Computed values

1. trigonal Ba₃RuFe₂O₉ in P3̄m1, neutral O-site vacancy (V_O) (next to 1 Fe and 1 Ru), 30 atoms per supercell, pure elements as reference: HSE06 hybrid DFT (remark: doubtful: it includes the strain energy of another functional's geometry) formation energy 0.89 eV
2. Ru3Rh in Imm2, (100) surface, 5.4 Å film: HSEsol (remark: doubtful: it includes the strain energy of another functional's geometry) surface energy 3.72 J/m²
3. tetragonal Nb₄WGe₃ in I4/mcm: r2SCAN+SOC (remark: doubtful: it includes the strain energy of another functional's geometry) formation energy -0.45 eV per atom
4. monoclinic AgNb₃O₈ in Cm, S replacing O (S_O) (site 7 of 8), 1 out of 24: DD-r2SCANH computed widest gap near the Fermi level 3.656 eV, computed gap between filled and empty levels 3.656 eV